Calculated properties

According to HSE06 hybrid DFT, TlAgTe (Pnma) (+0.8% isotropic strain within the (001) plane) has a calculated smallest direct gap of 1.209 eV, an energy relative to the unstrained cell of 0.390 meV/atom and a mean in-plane stress, positive in tension of 0.277 GPa.